Sc4AsSe3 in I4/mmm / PET-OMat-S (machine-learned potential) (remark: without LO-TO splitting) / top optical phonon 248 cm-1
NbRu3Co2Al4 in P4mm / GGA-PBEsol (remark: without LO-TO splitting) / top optical phonon 398 cm-1
tetragonal VRuAg2 in P4/nmm / GGA-PBEsol (remark: without LO-TO splitting) / top optical phonon 337 cm-1
monoclinic FeCoTe4 in P2/m / rVV10 (remark: without LO-TO splitting) / top optical phonon 222 cm-1